intermetallic La2PtZn [P21/m, #11] / r²SCAN / avg. Bader charge (La): 1.33 e / avg. Bader charge (Pt): -1.89 e / avg. Bader charge (Zn): -0.78 e
lanthanum yttrium scandium selenide LaY2ScSe6 [R3, #146] / r2SCAN+rVV10 / avg. Bader charge (La): 1.88 e / avg. Bader charge (Y): 1.98 e / avg. Bader charge (Sc): 1.84 e / avg. Bader charge (Se): -1.28 e
Nb5Ge2As [I4/mcm, #140] / r²SCAN / avg. Bader charge (Nb): 0.75 e / avg. Bader charge (Ge): -1.15 e / avg. Bader charge (As): -1.43 e
intermetallic Ca3RhBi2 [Pnma, #62] / r2SCAN+rVV10 / avg. Bader charge (Ca): 1.36 e / avg. Bader charge (Rh): -1.22 e / avg. Bader charge (Bi): -1.43 e
Al2S2IBr [Cm, #8] / r2SCAN+rVV10 / avg. Bader charge (Al): 2.32 e / avg. Bader charge (S): -1.57 e / avg. Bader charge (I): -0.71 e / avg. Bader charge (Br): -0.79 e
barium nickel iridium phosphide BaNiIrP2 [I-4m2, #119] / r²SCAN / avg. Bader charge (Ba): 1.31 e / avg. Bader charge (Ni): 0.21 e / avg. Bader charge (Ir): -0.49 e / avg. Bader charge (P): -0.51 e
thallium promethium terbium selenide Tl2PmTbSe4 [P2/m, #10] / r2SCAN+rVV10 / avg. Bader charge (Tl): 0.57 e / avg. Bader charge (Pm): 1.85 e / avg. Bader charge (Tb): 1.87 e / avg. Bader charge (Se): -1.22 e
intermetallic SrTiPd2 [P4/mmm, #123] / r²SCAN / avg. Bader charge (Sr): 1.23 e / avg. Bader charge (Ti): 1.49 e / avg. Bader charge (Pd): -1.36 e
silver gold germanide Ag4Au7Ge [P-1, #2] / r²SCAN / avg. Bader charge (Ag): 0.24 e / avg. Bader charge (Au): -0.22 e / avg. Bader charge (Ge): 0.60 e
intermetallic Ag4Ga3Al [C2/m, #12] / r²SCAN / avg. Bader charge (Ag): -0.28 e / avg. Bader charge (Ga): 0.07 e / avg. Bader charge (Al): 0.92 e
intermetallic ZrHg2In [P4/mmm, #123] / r²SCAN / avg. Bader charge (Zr): 1.41 e / avg. Bader charge (Hg): -0.67 e / avg. Bader charge (In): -0.06 e
K2ScCO7P [P21/m, #11] / r²SCAN / avg. Bader charge (K): 0.88 e / avg. Bader charge (Sc): 2.17 e / avg. Bader charge (C): 2.36 e / avg. Bader charge (P): 3.88 e / avg. Bader charge (O): -1.45 e
Ti4Nb4Ru [Fmmm] / r²SCAN / avg. Bader charge (Ti): 0.90 e / avg. Bader charge (Nb): -0.35 e / avg. Bader charge (Ru): -2.22 e
SrCa2IrO6 [P21/c] / r²SCAN / avg. Bader charge (Sr): 1.60 e / avg. Bader charge (Ca): 1.60 e / avg. Bader charge (Ir): 2.31 e / avg. Bader charge (O): -1.18 e
strontium tungsten oxide Sr2WO5 [Pnma, #62] / r²SCAN / avg. Bader charge (Sr): 1.65 e / avg. Bader charge (W): 3.09 e / avg. Bader charge (O): -1.28 e
rubidium silver cadmium telluride RbAgCdTe2 [I-4m2, #119] / r2SCAN+rVV10 / avg. Bader charge (Rb): 0.80 e / avg. Bader charge (Ag): 0.10 e / avg. Bader charge (Cd): 0.60 e / avg. Bader charge (Te): -0.75 e
Fe2VP3O12 [C2/c, #15] / r2SCAN+U / avg. Bader charge (Fe): 2.04 e / avg. Bader charge (V): 2.08 e / avg. Bader charge (P): 3.90 e / avg. Bader charge (O): -1.49 e
C7H14N2O4 [P-1, #2] / r2SCAN+rVV10 / avg. Bader charge (C): 0.59 e / avg. Bader charge (H): 0.26 e / avg. Bader charge (O): -1.28 e / avg. Bader charge (N): -1.34 e
lanthanum ruthenium gold oxide La6RuAu2O [P21/c, #14] / r²SCAN / avg. Bader charge (La): 1.19 e / avg. Bader charge (Ru): -1.77 e / avg. Bader charge (Au): -1.96 e / avg. Bader charge (O): -1.47 e
intermetallic HfTaMnRu [P4mm, #99] / r²SCAN / avg. Bader charge (Hf): 1.39 e / avg. Bader charge (Ta): 0.96 e / avg. Bader charge (Mn): -0.88 e / avg. Bader charge (Ru): -1.46 e
lanthanum ruthenium boride La2RuB10 [Pbam, #55] / r²SCAN / avg. Bader charge (La): 1.76 e / avg. Bader charge (Ru): -0.18 e / avg. Bader charge (B): -0.34 e
lithium lanthanum cerium sulfide Li3La2CeS6 [C2/m, #12] / r²SCAN / avg. Bader charge (Li): 0.92 e / avg. Bader charge (La): 1.90 e / avg. Bader charge (Ce): 1.86 e / avg. Bader charge (S): -1.40 e
cesium thallium lead fluoride Cs2TlPb2F7 [C2/m, #12] / r²SCAN / avg. Bader charge (Cs): 0.90 e / avg. Bader charge (Tl): 0.88 e / avg. Bader charge (Pb): 1.56 e / avg. Bader charge (F): -0.83 e
InSc4GeC2 [P-6m2, #187] / r²SCAN / avg. Bader charge (Sc): 1.66 e / avg. Bader charge (In): -1.03 e / avg. Bader charge (Ge): -1.16 e / avg. Bader charge (C): -2.22 e
intermetallic La2NiPdCu [P21/m, #11] / r²SCAN / avg. Bader charge (La): 1.30 e / avg. Bader charge (Ni): -0.89 e / avg. Bader charge (Pd): -1.30 e / avg. Bader charge (Cu): -0.40 e
rubidium cobalt neptunium oxide Rb2CoNp3O12 [P1, #1] / r2SCAN+U / avg. Bader charge (Rb): 0.92 e / avg. Bader charge (Co): 1.80 e / avg. Bader charge (Np): 2.90 e / avg. Bader charge (O): -1.03 e
intermetallic Pd3ZnAl2 [P4/mmm, #123] / r²SCAN / avg. Bader charge (Pd): -1.40 e / avg. Bader charge (Zn): 0.43 e / avg. Bader charge (Al): 1.88 e
K2Mn3As3O12 [C2/c, #15] / r2SCAN+U / avg. Bader charge (K): 0.86 e / avg. Bader charge (Mn): 1.70 e / avg. Bader charge (As): 2.81 e / avg. Bader charge (O): -1.27 e
BaPtSn3 [I4mm] / r²SCAN / avg. Bader charge (Ba): 1.27 e / avg. Bader charge (Pt): -1.30 e / avg. Bader charge (Sn): 0.01 e
alpha-PbO2-type magnesium difluoride / r²SCAN / avg. Bader charge (Mg): 1.80 e / avg. Bader charge (F): -0.90 e
intermetallic ZrNiCuIn [F-43m, #216] / r²SCAN / avg. Bader charge (Zr): 1.48 e / avg. Bader charge (Ni): -0.86 e / avg. Bader charge (Cu): -0.57 e / avg. Bader charge (In): -0.04 e
C14H18N12O8Zn [P-1, #2] / r2SCAN+rVV10 / avg. Bader charge (Zn): 1.40 e / avg. Bader charge (C): 0.78 e / avg. Bader charge (O): -1.26 e / avg. Bader charge (N): -0.70 e / avg. Bader charge (H): 0.35 e